DFT (PBE) gives CuAg7Cd4 [P-3m1] (remark: doubtful: the cell and its end members may not have kept one structure) a formation energy referenced to the P63/mmc phases of Cu$_{2}$Cd and Ag$_{2}$Cd of 3.251 meV/atom.
DFT (PBE) predicts that Cu$_{7}$AgCd$_{4}$ [Amm2, No. 38] (remark: doubtful: the cell and its end members may not have kept one structure) has a formation energy referenced to the P63/mmc phases of Cu$_{2}$Cd and Ag$_{2}$Cd of 14.36 meV/atom.